Computed values

Within r2SCAN+rVV10, a top Si atom (originally bonded to 4 O) carrying 3 tfac (the surface has 3 H on its O atoms; tfac = trifluoroacetylacetonate) on a-SiO2, 1.4 free OH per square nanometre (A = 1.45 nm² per surface cell) (remark: a state may be metastable; another Si also takes a fifth neighbour, which the equation doesn't show; crowded by its periodic images; one patch of a glass that a learned potential made; the site is in a strained three-membered ring; the surface is metastable, as it has a lower form) is found to have an outward displacement of the Si atom of 2.06 Å.